Calculated properties

Formula & Space group & Case & Method & Result \\
\hline
C2H6Mg & P21/c & - & HSE06+D3 & density 1.212 g cm⁻³; mean NN distance 1.215 Å; a-axis length 6.805 Å; cell length b 7.447 Å; c-axis length 6.524 Å; conventional unit cell angle β 115.6 degrees \\
cubic double perovskite ZnUBa2O6 & - & +4.5% biaxial strain in the (001) plane & r²SCAN & density 7.206 g cm⁻³; mean NN distance 2.224 Å; shortest Zn–X distance (X in the first shell) 1.945 Å; longest center-to-vertex distance in the Zn coordination polyhedron 2.301 Å; lattice strain perpendicular to the (001) planes -3.961 % \\
Zr2WCo3AlGe2 & Pm & - & PBEsol & density 9.163 g cm⁻³; mean NN distance 2.487 Å; a-axis length 6.180 Å; cell length b 3.815 Å; c-axis length 6.190 Å; conventional unit cell angle β 117.3 degrees \\
SnGeO3 & P21/c & - & r2SCAN+rVV10 & density 4.596 g cm⁻³; mean NN distance 1.837 Å; a-axis length 6.822 Å; cell length b 9.016 Å; c-axis length 5.811 Å; conventional unit cell angle β 104.6 degrees \\
ZnHgPb3S5 & R3m & - & HSE06 & density 5.834 g cm⁻³; mean NN distance 2.596 Å; a-axis length 4.073 Å; c-axis length 62.27 Å; mean distance between the lead site and the 4 closest atoms 2.883 Å \\
In2AgSc & Pm-3m & - & r²SCAN & density 7.467 g cm⁻³; mean NN distance 2.963 Å; a-axis length 6.981 Å \\
Ag2Mg2SrBa & Cmcm & - & r²SCAN & density 4.518 g cm⁻³; mean NN distance 3.074 Å; a-axis length 6.601 Å; cell length b 16.54 Å; c-axis length 6.587 Å \\
AlTi3Mn2S8 & R-3m & - & r²SCAN & density 3.327 g cm⁻³; mean NN distance 2.399 Å; a-axis length 7.187 Å; c-axis length 17.97 Å; mean distance between the titanium site and the 6 closest atoms 2.486 Å \\